Calculated properties

We ran r2SCAN+U on MgPdV2O6 in No. 12 and found that its density is 4.45 g/cm³, its ΔE vs. competing phases is 89 meV per atom and its electronic density of states at the Fermi level N(EF) is 0.13 per eV per atom.
When calcium borohydride in No. 118 is calculated with r²SCAN, the density is 0.93 g/cm³, the ΔE vs. competing phases is 34 meV per atom and the cohesive energy (E_coh) is 3.38 eV per atom. In experiments on Ca(BH4)2 (phase not stated), the density is 1.069 g/cm³.
We ran r²SCAN on Co3RhSi2 in No. 166 and found that its density is 8.06 g/cm³, its ΔE vs. competing phases is 19 meV per atom, its cohesive energy (E_coh) is 5.26 eV per atom and its electronic density of states at the Fermi level N(EF) is 0.48 per eV per atom.
We ran r²SCAN on C15 ScIr2 in Fd-3m and found that its density is 14.32 g/cm³, its ΔE vs. competing phases is 37 meV per atom, its cohesive energy (E_coh) is 6.90 eV per atom and its electronic density of states at the Fermi level N(EF) is 0.61 per eV per atom.
When Si2O3F2 in No. 166 is calculated with r²SCAN, the density is 2.49 g/cm³, the ΔE vs. competing phases is -15 meV per atom and the cohesive energy (E_coh) is 5.97 eV per atom.
When Sn2VO6 in No. 58 is calculated with r2SCAN+U+rVV10, the density is 6.31 g/cm³ and the ΔE vs. competing phases is 22 meV per atom.
We ran r2SCAN+rVV10 on ErY3Cu4Ge4 in P-3m1 and found that its density is 7.19 g/cm³, its ΔE vs. competing phases is 26 meV per atom and its electronic density of states at the Fermi level N(EF) is 0.39 per eV per atom.
When MnGeTeO6 in No. 14 is calculated with r2SCAN+U+rVV10, the density is 5.86 g/cm³, the ΔE vs. competing phases is 104 meV per atom and the electronic density of states at the Fermi level N(EF) is 0.05 per eV per atom.
We ran r2SCAN+rVV10 on Hf2Te5 in No. 12 and found that its density is 7.39 g/cm³, its ΔE vs. competing phases is 34 meV per atom, its cohesive energy (E_coh) is 4.51 eV per atom and its electronic density of states at the Fermi level N(EF) is 0.03 per eV per atom.
We ran r²SCAN on CuSi2N3 in No. 36 and found that its density is 4.52 g/cm³, its ΔE vs. competing phases is 136 meV per atom and its cohesive energy (E_coh) is 5.46 eV per atom.
We ran r2SCAN+rVV10 on RbBC8 in No. 189 and found that its density is 2.31 g/cm³, its ΔE vs. competing phases is 23 meV per atom and its cohesive energy (E_coh) is 6.97 eV per atom.
When BiTaCl8 in No. 62 is calculated with rev-vdW-DF2, the density is 3.76 g/cm³ and the ΔE vs. competing phases is 55 meV per atom.